Computed values

| Crystal | System | Theory | Remark | Lower bound for the base-10 logarithm of the ratio of uptake rates on Cl-passivated Si versus SiO2 at 500 °C | Lower bound for the base-10 logarithm of the ratio of uptake rates on Cl-passivated Si versus SiO2 at 600 °C | Upper limit of the log10 uptake rate ratio, Cl-terminated Si vs. SiO2, at 500 °C | Upper limit of the log10 uptake rate ratio, Cl-terminated Si vs. SiO2, at 600 °C |
|---|---|---|---|---|---|---|---|
| Cl-Si(100) (2×1, singly terminated dimer atoms) relative to a-SiO2 at a surface OH coverage of 4.1 nm⁻² | initial uptake of SiCl4 with no inhibitor, precursor partial pressure 10 Pa | transition-state theory on r²SCAN+rVV10 (no better than guessing on published processes) | this method missed its lab check on sticking probabilities; first steps on ideal surfaces, not a film's selectivity; one patch of a glass that a learned potential made; the limits are for a further step that takes 1 s or no time; the reference surface relaxed to a lower form; the slab has a lower form; this approach missed its lab check on selectivity | -21.5 | -20.5 | -19.3 | -16.9 |